Computed values

Task: estimate the hybrid DFT (HSE06) result for Mg on Ge's site in alpha-quartz GeO2 (P3121) (remark: the carriers may be the host's own; a charge may not be stable; the host's gap may be too narrow).
Answer: trap level E_t − E_v (3+/4+) 0.78 eV and trap depth E_c − E_t (3+/4+) 5.07 eV

Q: What does dielectric-dependent range-separated hybrid r²SCAN give for a single-atom S adsorbate on the Se face of unsupported Janus 2H MoSSe monolayer (remark: a charge is only barely stable; such values missed their lab check)?
A: The trap level E_t − E_v (-/0) is 2.56 eV, the trap depth E_c − E_t (-/0) is 0.03 eV and the CTL (0/-1) w.r.t. vacuum is -3.78 eV.

Task: estimate the DFT (r2SCAN) result for hafnium-site arsenic in baddeleyite-type hafnium oxide (M_tot = 0 μ_B at q = -3, M_tot = 1 μ_B at q = -4) (remark: one charge is never the lowest (negative U); the same atoms are lower as another defect; it has rearranged away from the named sites; one charge would lose its carrier to a band; this method missed its lab check).
Answer: trap level E_t − E_v (4-/3-) 4.78 eV and trap depth E_c − E_t (4-/3-) -0.19 eV

Q: What does rev-vdW-DF2 give for Hf adsorbed on free-standing single-layer 2H-WSe2 (remark: the same atoms are lower as another defect; such values missed their lab check)?
A: The trap level E_t − E_v (0/+) is 0.85 eV, the trap depth E_c − E_t (0/+) is 0.75 eV, the CTL (+1/0) w.r.t. vacuum is -4.47 eV, the trap level E_t − E_v (-/0) is 1.74 eV, the trap depth E_c − E_t (-/0) is -0.14 eV and the CTL (0/-1) w.r.t. vacuum is -3.58 eV.

Task: estimate the r²SCAN with HSE06 band edges + a polaron self-interaction correction result for Na on B's site in cubic BAs (F-43m) (remark: may be too deep; a charge may not be stable).
Answer: trap level E_t − E_v (2-/-) 1.60 eV and trap depth E_c − E_t (2-/-) 0.23 eV

Q: What does DFT (r2SCAN) give for the iridium interstitial in β-silicon nitride (P6_3/m) (ground-state structure at each charge state q) (remark: not checked against measurements)?
A: The trap level E_t − E_v (0/+) is 2.46 eV, the shift per unit pressure of the (+1/0) defect level measured from the valence band edge, E_T − E_V is 9 meV/GPa and the pressure coefficient of the (+1/0) transition level relative to the conduction band, as depth below the CBM is 6 meV/GPa.

Task: estimate the dielectric-dependent range-separated hybrid r²SCAN result for N on Se's site in free-standing monolayer GaSe (remark: the defect holds the carrier little better than the perfect sheet does; a charge is only barely stable; such values missed their lab check).
Answer: trap level E_t − E_v (0/+) 0.28 eV, trap depth E_c − E_t (0/+) 3.45 eV and CTL (+1/0) w.r.t. vacuum -6.51 eV

Task: estimate the DFT (r2SCAN) result for a-Ga2O3 with interstitial O (at the position where it settles into a peroxide moiety at charge 0, one O bridging Ga atoms at 1.92 and 2.08 Å, the other bridging Ga atoms at 1.89 and 2.10 Å) (remark: a learned potential made the glass; not checked against measurements, and a related check on crystals missed; one site in one model; includes a lasting rearrangement of the glass).
Answer: trap level E_t − E_v (2-/0) 1.03 eV

Q: What does DFT (r2SCAN) give for a substitutional nitrogen impurity (N_O) in an amorphous oxide of In and Ga in the atomic ratio 1:5 (on a threefold-coordinated O site with Ga (1.87, 1.89 Å) and In (2.13 Å) neighbors in the pristine host) (remark: a learned potential made the glass; not checked against measurements, and a related check on crystals missed; one site in one model)?
A: The trap level E_t − E_v (-/+) is 0.95 eV.

Q: What does hybrid DFT (HSE06) give for the carbon interstitial in wurtzite aluminum nitride (P6_3mc) (M_tot = 1 μ_B at q = +1, M_tot = 2 μ_B at q = 0) (remark: the spin is unsure)?
A: The trap level E_t − E_v (0/+) is 2.82 eV and the trap depth E_c − E_t (0/+) is 2.78 eV.

Task: estimate the hybrid DFT (HSE06) result for Ge_Se defect in a free-standing 1T-PtSe2 monolayer (remark: a charge is only barely stable; such values missed their lab check).
Answer: trap level E_t − E_v (0/+) 0.02 eV, trap depth E_c − E_t (0/+) 1.96 eV and CTL (+1/0) w.r.t. vacuum -6.11 eV

Task: estimate the r²SCAN+rVV10 result for S on W's site in free-standing monolayer WSSe (Janus 2H) (remark: such values missed their lab check).
Answer: trap level E_t − E_v (0/+) 0.04 eV, trap depth E_c − E_t (0/+) 1.81 eV, CTL (+1/0) w.r.t. vacuum -5.63 eV, trap level E_t − E_v (-/0) 1.34 eV, trap depth E_c − E_t (-/0) 0.51 eV and CTL (0/-1) w.r.t. vacuum -4.33 eV

Task: estimate the hybrid DFT (HSE06) result for Si on In's site in free-standing monolayer InSe (remark: a shallow level, mostly set by the cell's size; depends on the cell's size; such values missed their lab check).
Answer: trap level E_t − E_v (0/+) 1.86 eV, trap depth E_c − E_t (0/+) 0.41 eV and CTL (+1/0) w.r.t. vacuum -4.57 eV

Q: What does dielectric-dependent range-separated hybrid r²SCAN give for substitutional Zn on the B site next to V_N in suspended monolayer h-BN (remark: such values missed their lab check)?
A: The trap level E_t − E_v (0/+) is 0.50 eV, the CTL (+1/0) w.r.t. vacuum is -7.35 eV, the trap level E_t − E_v (-/0) is 6.02 eV and the CTL (0/-1) w.r.t. vacuum is -1.83 eV.

Q: What does rev-vdW-DF2 give for interstitial N inside the layer in free-standing monolayer 2H-MoSe2 (remark: the same atoms are lower as another defect; such values missed their lab check)?
A: The trap level E_t − E_v (0/+) is 0.22 eV, the trap depth E_c − E_t (0/+) is 1.28 eV, the CTL (+1/0) w.r.t. vacuum is -5.32 eV, the trap level E_t − E_v (-/0) is 1.59 eV, the trap depth E_c − E_t (-/0) is -0.10 eV and the CTL (0/-1) w.r.t. vacuum is -3.94 eV.

Q: What does DD-RSH-CAM + a hydrogenic model with r²SCAN's band mass give for phosphorus-site sulfur in In4AsP3 (P-43m) (ordered alloy) (remark: this method missed its lab check)?
A: The trap level E_t − E_v (0/+) is 1.18 eV and the trap depth E_c − E_t (0/+) is 0.00 eV.

Task: estimate the hybrid DFT (HSE06) result for Ag on Si's site in 4H-SiC (P63mc) (on the hexagonal site of Si, net spin 2 μB at charge +1 and 3 μB at charge 0).
Answer: trap level E_t − E_v (0/+) 0.30 eV and trap depth E_c − E_t (0/+) 2.84 eV

Task: estimate the r²SCAN+rVV10 result for C on S's site in free-standing monolayer 2H-WS2 (remark: such values missed their lab check).
Answer: trap level E_t − E_v (-/0) 1.24 eV, trap depth E_c − E_t (-/0) 0.73 eV and CTL (0/-1) w.r.t. vacuum -4.71 eV

Task: estimate the DFT (r2SCAN) result for a substitutional boron atom neighboring a substitutional indium atom in diamond cubic silicon (Fd-3m) (ground-state structure at each charge state q) (remark: the pair may not be bound).
Answer: trap level E_t − E_v (2-/-) 0.47 eV, shift per unit pressure of the (-1/-2) defect level measured from the valence band edge, E_T − E_V -6 meV/GPa and pressure coefficient of the (-1/-2) transition level relative to the conduction band, as depth below the CBM -12 meV/GPa

Q: What does hybrid DFT (HSE06) give for N on Si's site in zinc-blende SiGe (F-43m) (an ordered alloy, in its lowest form at each charge) (remark: not checked against measurements)?
A: The trap level E_t − E_v (0/+) is 0.49 eV, the shift per unit pressure of the (+1/0) defect level measured from the valence band edge, E_T − E_V is 3 meV/GPa and the pressure coefficient of the (+1/0) transition level relative to the conduction band, as depth below the CBM is -21 meV/GPa.

Task: estimate the hybrid DFT (HSE06) result for the ruthenium interstitial in B-niobium pentoxide (C2/c) (remark: a lower state may be missing; less sure for a partly filled d or f shell; the host's gap is unsure; this method missed its lab check).
Answer: trap level E_t − E_v (4+/5+) 1.50 eV, trap depth E_c − E_t (4+/5+) 2.67 eV, trap level E_t − E_v (3+/4+) 1.92 eV, trap depth E_c − E_t (3+/4+) 2.25 eV, trap level E_t − E_v (2+/3+) 2.26 eV and trap depth E_c − E_t (2+/3+) 1.91 eV

Task: estimate the r²SCAN+rVV10 result for Ag_Sn defect in a free-standing 1T-SnS2 monolayer (remark: such values missed their lab check).
Answer: trap level E_t − E_v (-/0) 1.27 eV, trap depth E_c − E_t (-/0) 0.69 eV, CTL (0/-1) w.r.t. vacuum -5.85 eV, trap level E_t − E_v (2-/-) 2.42 eV, trap depth E_c − E_t (2-/-) -0.47 eV and CTL (-1/-2) w.r.t. vacuum -4.69 eV

Task: estimate the DFT (r2SCAN) result for a substitutional nitrogen impurity (N_O) in amorphous In-Ga-Zn-O of composition In:Ga:Zn = 1:2:1 (first shell of the O site before the defect is introduced: Ga at 1.86 Å, In at 2.06 and 2.16 Å) (remark: a learned potential made the glass; not checked against measurements, and a related check on crystals missed; one site in one model; may include the glass's own relaxation).
Answer: trap level E_t − E_v (-/+) 0.88 eV

Q: What does r²SCAN with HSE06 band edges give for W on Al's site in Al7BN8 (Cm) (an ordered alloy, on the 4b site with 4 N neighbours at a mean 1.90 Å) (remark: spin-orbit coupling matters here, and is left out; less sure for a partly filled d or f shell; an unsure finite-size correction; the host's gap may be too narrow)?
A: The trap level E_t − E_v (2+/3+) is 2.26 eV and the trap depth E_c − E_t (2+/3+) is 2.83 eV.

Q: What does r²SCAN with HSE06 band edges + a hydrogenic model with r²SCAN's band mass give for the aluminum interstitial in bixbyite indium oxide (remark: a lower state may be missing; an unsure finite-size correction; the host's gap may be too narrow)?
A: The trap level E_t − E_v (2+/3+) is 2.38 eV and the trap depth E_c − E_t (2+/3+) is 0.23 eV.

Task: estimate the DD-r²SCAN result for gallium-site calcium neighboring the hydrogen interstitial in hexagonal gallium nitride (M_tot = 1 μ_B at q = +1, M_tot = 0 μ_B at q = 0).
Answer: trap level E_t − E_v (0/+) 0.33 eV and trap depth E_c − E_t (0/+) 3.36 eV

Task: estimate the hybrid DFT (HSE06) result for the arsenic interstitial in alpha-germanium (remark: an unsure finite-size correction; a lower state may be missing; spin-orbit coupling matters here, and is left out; this method missed its lab check).
Answer: trap level E_t − E_v (-/+) 0.43 eV and trap depth E_c − E_t (-/+) 0.33 eV

Task: estimate the r²SCAN+rVV10+SOC result for OH_Se substitutional complex in monolayer 1T-HfSe2 without substrate (remark: such values missed their lab check).
Answer: trap level E_t − E_v (-/+) 0.64 eV, trap depth E_c − E_t (-/+) 0.15 eV and CTL (+1/-1) w.r.t. vacuum -5.08 eV

Task: estimate the DD-RSH-CAM result for selenium-site hydrogen in orthorhombic germanium selenide (remark: this method missed its lab check).
Answer: trap level E_t − E_v (-/+) 0.76 eV and trap depth E_c − E_t (-/+) 0.54 eV

Task: estimate the r²SCAN with HSE06 band edges result for Cl on O's site in HfSiO4 (I41/amd) (remark: the host's gap may be too narrow; the carriers probably lie mostly on the host's atoms; this method missed its lab check).
Answer: trap level E_t − E_v (-/+) 5.04 eV and trap depth E_c − E_t (-/+) 2.20 eV

Task: estimate the hybrid DFT (HSE06) result for zirconium-site ruthenium in m-zirconia (M_tot = 3 μ_B at q = +1, M_tot = 2 μ_B at q = 0).
Answer: trap level E_t − E_v (0/+) 1.91 eV and trap depth E_c − E_t (0/+) 3.38 eV

Task: estimate the r²SCAN+rVV10 result for H_ad on free-standing puckered single-layer SnSe (remark: one charge is never the lowest in HSE06 (negative U); such values missed their lab check).
Answer: trap level E_t − E_v (0/+) 0.72 eV, trap depth E_c − E_t (0/+) 0.67 eV, CTL (+1/0) w.r.t. vacuum -3.94 eV, trap level E_t − E_v (-/0) 0.60 eV, trap depth E_c − E_t (-/0) 0.79 eV and CTL (0/-1) w.r.t. vacuum -4.06 eV